First-principles data

In3GaTe2SeS in Cm | rVV10 | incompressibility 24 GPa
BaMoF6 in R-3 | PET-OMat-S (machine-learned potential) (remark: doubtful) | incompressibility 41 GPa
V6IrGe in Pm-3 | DFT-PBEsol | incompressibility 226 GPa
LaNi4Zn in Cmmm | DFT-HSE06 | incompressibility 126 GPa
ordered MoTe0.25S0.25Se1.5 in Cm | GFN1-xTB (tight binding) (remark: doubtful: it relaxed to a cell whose proportions differ from the given one's by over 8%) | incompressibility 49 GPa
Sn2SiGe3 in P3m1 | DFT-HSE06 | incompressibility 63 GPa
ordered Mg0.25Zn0.75S0.5Te0.5 in C2 | DFT-PBEsol | incompressibility 57 GPa
Ge2PtS2Te in P3m1 | DFT-PBEsol | incompressibility 77 GPa
MgZrP2 in R-3m | DFT-PBEsol | incompressibility 96 GPa
ordered RaBa1.5Sr0.5Se3 in Cm | PET-MAD-S 1.6 (machine-learned potential) | incompressibility 37 GPa
ordered Ga0.75Al0.25P0.5Sb0.5 in P3m1 | DFT-HSE06 | incompressibility 66 GPa
BaLaIr in P3m1 | PET-MAD-S 1.6 (machine-learned potential) | incompressibility 29 GPa
SnZn4Te2Se3 in Cm | PET-OMAD-S (machine-learned potential) | incompressibility 43 GPa
TaNbVSi6 in P2 | PET-MAD-S 1.6 (machine-learned potential) | incompressibility 168 GPa
SrCaNBr in R3m | DFT-PBEsol | incompressibility 55 GPa
Sr2PtZn in R3m | MACE-MPA-0 (machine-learned potential) | incompressibility 23 GPa
SrMgCu2Hg2 in P-3m1 | DFT-PBEsol | incompressibility 59 GPa
Hf2MoPt in Fm-3m | PET-OMAD-S (machine-learned potential) | incompressibility 178 GPa
RaAg2Cl6 in Immm | DFT-PBEsol | incompressibility 35 GPa
TiZr5 in C2/m | PET-OMat-S (machine-learned potential) | incompressibility 84 GPa
Hf2PtS4Se2 in P3m1 | MACE-MPA-0+D3(BJ) (machine-learned potential) | incompressibility 39 GPa
GaGePb in R-3m | MACE-MPA-0 (machine-learned potential) | incompressibility 36 GPa
Hf2TiMoN4 in P2/m | DFT-PBEsol | incompressibility 297 GPa
SnPb3S3Se in Pmmm | PET-OMat-S (machine-learned potential) | incompressibility 49 GPa